First-principles data

At the r2SCAN meta-GGA level, Na substituting for Ti in rhombohedral BaTiO3 (R3m) (1 in 7) shows a substitution energy of 10.33 eV.

At the HSE06@PBE level, a neutral oxygen monovacancy (site 1 of 2) in ordered Mg0.5Zn0.5O (Pmc21, No. 26) (supercell of 32 atoms) shows a calculated largest gap near E_F of 3.210 eV and a calculated energy separation between the highest filled and lowest empty states of 3.210 eV. Experiment gives Mg0.5Zn0.5O (alloy) a band gap of 4.5 eV (film).

According to r2SCAN meta-GGA, molybdenum-site yttrium in MoP (P3m1, No. 156) (site fraction 1/18) has a lattice constant a of 3.267 angstrom, a unit cell dimension c of 3.199 angstrom, an average distance from the dopant site to its 6 nearest neighbors of 2.602 angstrom and a ΔV_atom/V_atom of 2.548 %.

At the DFT (PBEsol) level, MgWO4 (I41/a) shows a maximum zone-centre vibrational frequency of the computational cell of 880.2 1/cm.

According to SOGGA, a (10-11) thin film of Ti2Ta (thickness ≈ 9 Å, Zr substituted for the outermost Ti) has an electron work function of 4.31 eV.

According to r2SCAN+rVV10, an ultrathin sheet of MnS6F2 (C2/m, No. 12) (2L) (remark: not the ground state) has a CBM depth below vacuum of 4.11 eV.

According to HSE06 hybrid DFT, a (110) thin film of ordered Rb0.2K0.8F (t_film ≈ 11 Å, surface ∥ parent {321}_cubic, outermost K → Tl) has a CBM depth below vacuum of 1.08 eV.

According to PBE0, In3Al2GaAs3Sb3 (P31m, No. 157) has a volume of 28.6 Å^3/atom.

According to RS-DDH, CdZn3S3Se (Amm2) has a calculated largest gap near E_F of 2.334 eV and a calculated energy separation between the highest filled and lowest empty states of 2.334 eV.

At the HLE17 level, a (110) thin film of RhPt4 (t_film ≈ 9 Å, surface ∥ parent {210}_cubic, outermost Pt → Ni) (remark: doubtful) shows an electron work function of 5.29 eV.

According to PBEsol+D3(BJ), the (0 1 0) surface of SrHOI (Pnma, No. 62) (4.2 Å thick film) has a calculated minimum direct band gap of 4.745 eV.

According to BEEF-vdW, ordered Cd0.2Zn0.8Se0.2Te0.8 (Imm2, No. 44) has a calculated minimum direct band gap of 0.980 eV.

According to r2SCAN meta-GGA, Tl2InN3O6 (C2, No. 5) has an elastic Debye temperature θ_D of 166.3 K.

At the r2SCAN meta-GGA level, GeSiCSn (C2, No. 5) shows a volume of 17.9 Å^3/atom.

According to r2SCAN meta-GGA, YZnAl (P-62m, No. 189) has a volume of 20.1 Å^3/atom.

According to optPBE-vdW, the (010) surface of Ru2PtAl3 (Cmmm) (12.6 Å film) (remark: doubtful: it includes the strain energy of another functional's geometry) has a γ_surf of 2.34 J/m2.

According to HSE06 hybrid DFT, a (101) thin film of Pd4Ag3 (t_film ≈ 8 Å, surface ∥ parent {771}_cubic, outermost Ag → Au) has a calculated electronic band gap of 0.00 eV.

At the HSE06 hybrid DFT level, the (0 0 1) surface of Mg3PdAu (Cmcm, No. 63) (9.4 Å thick film) (remark: doubtful: it includes the strain energy of another functional's geometry) shows a γ_surf of 0.96 J/m2.

At the rev-vdW-DF2 level, ordered VMoS2Te1.5Se0.5 (Pm, No. 6) shows an E_form of -0.68 eV/atom.

At the DFT (PBEsol) level, the (001) surface of Co3PdNi (Cmcm) (8.1 Å film) shows a net magnetization of 1.25 μ_B/atom.

According to HSE06 hybrid DFT, PtCo2Rh3Al6 (Cmmm, No. 65) (remark: doubtful: it includes the strain energy of another functional's geometry) has an E_mix (ref. PtCo5Al6 and PtRh5Al6, both Cmmm) of -16.90 meV atom⁻¹.

According to r2SCAN meta-GGA, the (1 1 0) surface of Rb2PtH6 (Fm-3m, No. 225) (8.9 Å thick film) has a CBM depth below vacuum of 1.38 eV.

At the r2SCAN meta-GGA level, the (11-20) surface of Y2Ga2Se (R-3m, No. 166) (6.1 Å thick film) shows a γ_surf of 1.26 J/m2.

At the r2SCAN meta-GGA level, CuInGaTe4 (P222, No. 16) shows a volumetric mass density of 5.726 g/cc, a mean nearest-neighbor separation of 2.623 angstrom, an average nearest-neighbor distance around Ga (CN = 4) of 2.641 angstrom and an average nearest-neighbor distance around In (CN = 4) of 2.792 angstrom.